crystal & system & functional & remark & adsorption energy (negative if bound) [eV] & change in adsorption energy from the clean surface (positive if weaker) [eV] \\
\hline
HCOOH adsorbed on Mo(321) precovered with 2.7 CH2CHCH2 per nm² & 1.11 nm² cell & r²SCAN+rVV10//rev-vdW-DF2 & the same calculation in rev-vdW-DF2 missed its lab check on clean surfaces & -1.88 & 0.17 \\